Within GGA-PBEsol, MoAg (space group R$\bar{3}$m, no. 166) (in the MoCu lattice) is found to have a bulk modulus of 382 GPa.
Pb$_{3}$SnTi$_{2}$O$_{9}$ (space group P4mm, no. 99) ((001) plane strained biaxially by -1.5%) was studied in GGA-PBEsol, where its energy relative to the unstrained cell equals 0.745 meV/atom and its mean in-plane stress, positive in tension equals -0.667 GPa.
Within PET-OMAD-S (machine-learned potential), Pb$_{3}$Sn$_{3}$STe$_{5}$ (space group Pmmm, no. 47) (+1.5% [001] uniaxial strain, lateral dimensions fixed) is found to have an energy relative to the unstrained cell of 1.557 meV/atom and a uniaxial stress, positive in tension of 1.043 GPa.
Within GGA-PBEsol, Li$_{8}$HfO$_{6}$ (space group R$\bar{3}$, no. 148) ((0001) plane strained biaxially by +3.6%) is found to have a strain normal to the (0001) plane of -2.112 %.
In$_{2}$Ga$_{2}$AlP$_{5}$ (space group R3m, no. 160) (pressurized to 0.5 GPa) was studied in SCAN, where its calculated smallest direct gap equals 1.282 eV.
LiCu$_{2}$ (space group P$\bar{3}$m1, no. 164) (in the LiAg$_{2}$ lattice) was studied in PET-OMAD-S (machine-learned potential) (remark: without LO-TO splitting), where its highest zone-center phonon equals 138 cm-1.
Within MACE-MPA-0 (machine-learned potential), LaScAl$_{2}$O$_{6}$ (space group P4/mmm, no. 123) is found to have an elastic constant C44 of 97.93 GPa.
Mg$_{3}$Zn$_{5}$O$_{8}$ (space group P3m1, no. 156) (+3% [1$\bar{1}$00] uniaxial strain) was studied in GGA-PBE, where its hole mass (harmonic mean over directions) equals 0.859 m_e, its energy relative to the unstrained cell equals 4.036 meV/atom and its uniaxial stress, positive in tension equals 3.410 GPa.